Simulation summary

* gaseous SnMe3(tBu), name: (tert-butyl)trimethyltin: binary-encounter-Bethe (BEB) theory on Hartree-Fock orbitals with an ωB97M-V threshold (remark: not checked against measurements) total electron ionization (EI) cross-section maximum 23.6 Å², electron energy at which the ionization cross section peaks 70 eV
* gaseous SnH2(OMe2), name: (dimethyl ether)dihydridotin: binary-encounter-Bethe (BEB) theory on Hartree-Fock orbitals with an ωB97M-V threshold (remark: not checked against measurements) total electron ionization (EI) cross-section maximum 12.4 Å², electron energy at which the ionization cross section peaks 64 eV
* gaseous Ta(NtBu), name: (tert-butylimido)tantalum: binary-encounter-Bethe (BEB) theory on Hartree-Fock orbitals with an ωB97M-V threshold (remark: not checked against measurements; its ionization threshold is unsure; Hartree-Fock's electronic state may differ from DFT's) total electron ionization (EI) cross-section maximum 18.2 Å², electron energy at which the ionization cross section peaks 68 eV
* gaseous RhF2Cl, name: chlorodifluororhodium: binary-encounter-Bethe (BEB) theory on Hartree-Fock orbitals with an ωB97M-V threshold (remark: not checked against measurements; Hartree-Fock's electronic state may differ from DFT's) total electron ionization (EI) cross-section maximum 8.64 Å², electron energy at which the ionization cross section peaks 98 eV
* gaseous GeH3(tBu), name: (tert-butyl)germane: binary-encounter-Bethe (BEB) theory on Hartree-Fock orbitals with an ωB97M-V threshold (remark: not checked against measurements) total electron ionization (EI) cross-section maximum 15.1 Å², electron energy at which the ionization cross section peaks 70 eV
* gaseous Bi(NH2)3, name: triamidobismuth: binary-encounter-Bethe (BEB) theory on Hartree-Fock orbitals with an ωB97M-V threshold (remark: not checked against measurements) total electron ionization (EI) cross-section maximum 12.2 Å², electron energy at which the ionization cross section peaks 72 eV
* gaseous TaCl2(OH), name: dichloro(hydroxo)tantalum: binary-encounter-Bethe (BEB) theory on Hartree-Fock orbitals with an ωB97M-V threshold (remark: not checked against measurements; Hartree-Fock's electronic state may differ from DFT's; a ground state's spin is unsure; spin-contaminated) total electron ionization (EI) cross-section maximum 12.8 Å², electron energy at which the ionization cross section peaks 72 eV
* gaseous BMe2(OCH2CF3), name: dimethyl(2,2,2-trifluoroethoxy)borane: binary-encounter-Bethe (BEB) theory on Hartree-Fock orbitals with an ωB97M-V threshold (remark: not checked against measurements) total electron ionization (EI) cross-section maximum 14.6 Å², electron energy at which the ionization cross section peaks 94 eV
* gaseous IrO2Cl2, name: dichlorodioxoiridium: binary-encounter-Bethe (BEB) theory on Hartree-Fock orbitals with an ωB97M-V threshold (remark: not checked against measurements; its ionization threshold is unsure; Hartree-Fock's electronic state may differ from DFT's) total electron ionization (EI) cross-section maximum 12.2 Å², electron energy at which the ionization cross section peaks 85 eV
* gaseous AlH2Me, name: dihydrido(methyl)aluminium: binary-encounter-Bethe (BEB) theory on Hartree-Fock orbitals with an ωB97M-V threshold (remark: not checked against measurements) total electron ionization (EI) cross-section maximum 7.13 Å², electron energy at which the ionization cross section peaks 62 eV
* gaseous RhBr2, name: rhodium dibromide: binary-encounter-Bethe (BEB) theory on Hartree-Fock orbitals with an ωB97M-V threshold (remark: not checked against measurements; Hartree-Fock's electronic state may differ from DFT's) total electron ionization (EI) cross-section maximum 12.3 Å², electron energy at which the ionization cross section peaks 66 eV
* gaseous SiHEt2, name: diethylhydridosilicon: binary-encounter-Bethe (BEB) theory on Hartree-Fock orbitals with an ωB97M-V threshold (remark: not checked against measurements) total electron ionization (EI) cross-section maximum 15.0 Å², electron energy at which the ionization cross section peaks 69 eV
* gaseous Pt(OH), name: hydroxoplatinum: binary-encounter-Bethe (BEB) theory on Hartree-Fock orbitals with an ωB97M-V threshold (remark: not checked against measurements; Hartree-Fock's electronic state may differ from DFT's) total electron ionization (EI) cross-section maximum 8.08 Å², electron energy at which the ionization cross section peaks 81 eV
* gaseous SbOCl2, name: dichlorooxoantimony: binary-encounter-Bethe (BEB) theory on Hartree-Fock orbitals with an ωB97M-V threshold (remark: not checked against measurements) total electron ionization (EI) cross-section maximum 10.8 Å², electron energy at which the ionization cross section peaks 72 eV
* gaseous MgClBr, name: bromochloromagnesium: binary-encounter-Bethe (BEB) theory on Hartree-Fock orbitals with an ωB97M-V threshold (remark: not checked against measurements) total electron ionization (EI) cross-section maximum 9.90 Å², electron energy at which the ionization cross section peaks 60 eV
* gaseous SiMe3(iPr), name: isopropyltrimethylsilane: binary-encounter-Bethe (BEB) theory on Hartree-Fock orbitals with an ωB97M-V threshold (remark: not checked against measurements) total electron ionization (EI) cross-section maximum 20.1 Å², electron energy at which the ionization cross section peaks 72 eV
* gaseous Ir(Me-amd)(cod), name: (1,5-cyclooctadiene)(N,N'-dimethylacetamidinato)iridium: binary-encounter-Bethe (BEB) theory on Hartree-Fock orbitals with an ωB97M-V threshold (remark: not checked against measurements; Hartree-Fock's electronic state may differ from DFT's) total electron ionization (EI) cross-section maximum 40.5 Å², electron energy at which the ionization cross section peaks 74 eV
* gaseous Mg(NH2)(NEtMe), name: amido(ethylmethylamido)magnesium: binary-encounter-Bethe (BEB) theory on Hartree-Fock orbitals with an ωB97M-V threshold (remark: not checked against measurements) total electron ionization (EI) cross-section maximum 16.1 Å², electron energy at which the ionization cross section peaks 72 eV
* gaseous NiCl2(SMe2), name: dichloro(dimethyl sulfide)nickel: binary-encounter-Bethe (BEB) theory on Hartree-Fock orbitals with an ωB97M-V threshold (remark: not checked against measurements; its ionization threshold is unsure; Hartree-Fock's electronic state may differ from DFT's) total electron ionization (EI) cross-section maximum 17.4 Å², electron energy at which the ionization cross section peaks 75 eV
* gaseous PCl2(NEt2), name: dichloro(diethylamino)phosphine: binary-encounter-Bethe (BEB) theory on Hartree-Fock orbitals with an ωB97M-V threshold (remark: not checked against measurements) total electron ionization (EI) cross-section maximum 21.5 Å², electron energy at which the ionization cross section peaks 74 eV
* gaseous FCN, name: cyanogen fluoride: binary-encounter-Bethe (BEB) theory on Hartree-Fock orbitals with an ωB97M-V threshold total electron ionization (EI) cross-section maximum 3.87 Å²
* gaseous CoCp(CO)2, name: dicarbonyl(cyclopentadienyl)cobalt: binary-encounter-Bethe (BEB) theory on Hartree-Fock orbitals with an ωB97M-V threshold (remark: not checked against measurements; its ionization threshold is unsure; Hartree-Fock's electronic state may differ from DFT's) total electron ionization (EI) cross-section maximum 18.0 Å², electron energy at which the ionization cross section peaks 90 eV
* gaseous Nb(SiH3)Cl4, name: tetrachloro(silyl)niobium: binary-encounter-Bethe (BEB) theory on Hartree-Fock orbitals with an ωB97M-V threshold (remark: not checked against measurements; Hartree-Fock's electronic state may differ from DFT's) total electron ionization (EI) cross-section maximum 19.8 Å², electron energy at which the ionization cross section peaks 70 eV
* gaseous Pd(CO), name: carbonylpalladium: binary-encounter-Bethe (BEB) theory on Hartree-Fock orbitals with an ωB97M-V threshold (remark: not checked against measurements; Hartree-Fock's electronic state may differ from DFT's) total electron ionization (EI) cross-section maximum 8.85 Å², electron energy at which the ionization cross section peaks 86 eV